Simulation summary

Within DFT-HSE06, W on Ga's site near the interface of amorphous Al2O3 on β-Ga2O3(-201) (0.3 Å into β-Ga2O3 from interface 1) (remark: one site in one model; shallow levels aren't counted) is found to have a favoured charge state q at EF = E_VBM of β-Ga2O3 of 3 e and a stable defect charge with Fermi energy at the conduction band bottom of β-Ga2O3 of 1 e.

the reaction Al(CH3CH(CH2)CH3)3* → Al(CH3CH(CH2)CH3)2* + CH3CH(CH2)CH3* on Al/Sc-terminated Al3Sc(111) precovered with 2.0 (MeCp) per nm² (A = 2.03 nm²) was studied in harmonic transition-state theory on RPBE//rev-vdW-DF2 (remark: the surface itself rearranges; any barrier to entering the layer is left out; may be too fast, as any rise to the separated fragments isn't counted), where its log10(sr) at 300 °C, with sr the reactive sticking coefficient without blocking by the layer equals -26.4.

Within transition-state theory with Eckart tunneling on ωB97M-V//ωB97X-D3(BJ), the gas-phase ligand exchange TiCpCl3 + AlCl3 → TiCl4 + AlCpCl2 (remark: not checked against measurements) is found to have a log10 rate constant (cm3 molecule-1 s-1, 100 °C, high-P limit) of -29.4, a log10 rate constant (cm3 molecule-1 s-1, 200 °C, high-P limit) of -26.6, a log10 rate constant (cm3 molecule-1 s-1, 300 °C, high-P limit) of -24.7 and a log10 rate constant (cm3 molecule-1 s-1, 400 °C, high-P limit) of -23.4.

Within r²SCAN+rVV10//rev-vdW-DF2, O3 on rhodium(111) with a Me-amd precoverage of 2.5 per nm² (1.57 nm² cell, Me-amd: N,N'-dimethylacetamidinate) (remark: the same calculation in rev-vdW-DF2 missed its lab check on clean surfaces; the energy of spin polarization is rev-vdW-DF2's; includes a transfer of charge that depends on the cell, and is probably overstated; an adsorbed state may be short-lived; only a state on top of the layer, and a chemisorbed one may have been missed; it may split as it lands; the slab's lower magnetic state isn't used) is found to have an adsorption energy, with more negative values meaning stronger binding of -1.30 eV.

A complex of Si-site vanadium and Si-site P in 4H-silicon carbide (4H polytype, charge 0, spin 1, on the quasi-cubic site of Si and the quasi-cubic site of Si, about C1 symmetry, nucleus: P with 4 C at 1.76 to 1.83 Å, part of the defect, 3.11 Å from the atom with the most spin) was studied in DFT-HSE06 (remark: the isotropic part lacks core polarization), where its ³¹P isotropic hyperfine interaction a_iso equals 45.9 MHz and its ³¹P anisotropic hyperfine coupling constant b (A∥ = a + 2b) equals 2.42 MHz.

Within HSE06 on r²SCAN+rVV10 geometries, Hf0.5Zr0.5O2 (polar orthorhombic Pca2₁) doped with Y on 12.5% of the cation sublattice and charge-balanced by vacancies on 3.12% of O sites ((001) epitaxial film, biaxial strain of +2%, alloy modelled by one Hf14Zr14Y4O62 SQS, spatially uniform switching by oxygen transit through the metal planes, via Pbcm) is found to have a computed band gap (at the transition state) of 4.70 eV.

Within HSE06 on r²SCAN geometries, a Zn atom (with a share of the trapped electrons; neighbours O at 1.91, 1.99 and 2.16 Å; nearest metal Ga at 2.34 Å; 2.56 Å from the defect) at interstitial H (charge -1; as a hydroxyl; nearest metals Zn at 2.5 Å, Ga at 2.5 Å, Zn at 2.6 Å, Ga at 2.8 Å and Ga at 3.0 Å) in amorphous Ga-Zn mixed oxide with a molar Ga-to-Zn ratio of 5:1 (remark: such values missed their lab check; a learned potential made the glass; metals trap two of the electrons; the sign means little, as η is near 1) is found to have an electric quadrupole interaction constant C_Q(⁶⁷Zn) of -29.1 MHz and an electric field gradient asymmetry parameter of 0.89.

Ir on Si's site in TaSi2 (P6222) was studied in RPBE on r²SCAN geometries (remark: not checked against measurements), where its heat of solution of iridium (references: bulk Ir and bulk Si) equals 0.77 eV.

Within PBE0-D3(BJ)/SMD//B3LYP-D4, Zn-S bond oxidation in an aqueous medium with H2O2 as the oxidizing agent (ZnS represented by a Zn(OH)(H2O)2-SH cluster) (reactants plus 3 explicit H2O, etchant conc. 1 M, multistep oxidative route) (remark: this method missed its lab check; the change with temperature is unreliable; the metal has fewer neighbors than in many solids, so may react far more easily than its film; the metal may hold too few waters; ωB97M-V's barriers on metals are below measured ones) is found to have a lg(k/s⁻¹) per bond from Eyring theory at 80 °C and c(etchant) = 1 mol/L of -3.8.

electron-impact ion-pair formation from gas-phase NbCl5(C2H4) giving NbCl4(C2H4)⁺ and Cl⁻ was studied in r²SCAN-D4//ωB97X-D3(BJ) (remark: not checked against measurements), where its thermochemical onset at 0 K equals 6.91 eV.

Within r²SCAN+rVV10, the reaction In(CH3)2* → InCH3* + CH3* (decomposition of an adsorbed fragment; the group's CH3 moves to a surface Ge atom that is three or more bonds from its site, and its In atom bonds to a surface Ge atom that is two bonds from its site) at the two atoms of one dimer (Ge-In(CH3)2 and Ge-CH3) on otherwise uncovered germanium (001) surface with 2×1 periodicity (surface supercell of 2.56 nm²) (remark: this method missed its lab check on barriers; the reference surface relaxed to a lower form) is found to have an Ea of 0.56 eV and a reverse activation energy of 1.34 eV.

Within PBEsol on rescaled r²SCAN geometries, the bound P–vacancy pair, with the vacancy on the Al site, in Ni2Al3 (P-3m1, no. 164) (most stable of the nonequivalent Al vacancy sites) (remark: not checked against measurements; includes the vacancy's move to another kind of site) is found to have a log₁₀ cv for 50% P trapping at 100 °C (cv in vacancies per host atom) of -47.9, a log₁₀ cv for 50% P trapping at 400 °C (cv in vacancies per host atom) of -26.9 and a log₁₀ cv for 50% P trapping at 800 °C (cv in vacancies per host atom) of -17.0.